Compound; Space group; System; Theory; Remark; Result
monoclinic hafnium oxide; -; Ir_Hf, charge -2, spin 1/2, about C1 symmetry, nucleus: O with 3 Hf at 2.04 to 2.13 Å, 3.03 Å from the atom with the most spin; HSE06; "this charge is never the stable one; the sign means little, as η is near 1"; "electric quadrupole interaction constant eQV_zz/h of O-17 0.72 MHz; EFG asymmetry (Vxx − Vyy)/Vzz 0.94"
α-quartz SiO2; P3221; Ga on Si's site next to interstitial Cu, charge +1, spin 1/2, about C1 symmetry, nucleus: Ga with 4 O at 1.74 to 1.91 Å, part of the defect, 2.8 Å from the atom with the most spin; DD-PBE0 on HSE06 geometries; the isotropic part lacks core polarization; "gallium-69 contact hyperfine constant -9.26 MHz; b(⁶⁹Ga) (axial hf term, A∥ = a + 2b) 0.62 MHz"